GeSiC2 in R3m, at 15 GPa; PBEsol on HSE06 bands + SOC (remark: doubtful); orientation-averaged electron mobility at 300 K: 1036 cm² V⁻¹ s⁻¹; basal-plane component of the electron mobility tensor at 300 K: 922.3 cm² V⁻¹ s⁻¹; c-axis component of the electron mobility tensor at 300 K: 1263 cm² V⁻¹ s⁻¹; Tr(μh)/3 at T = 300 K: 347.3 cm² V⁻¹ s⁻¹; μh in the basal plane at 300 K: 494.0 cm² V⁻¹ s⁻¹; μh (∥ c, 300 K): 53.87 cm² V⁻¹ s⁻¹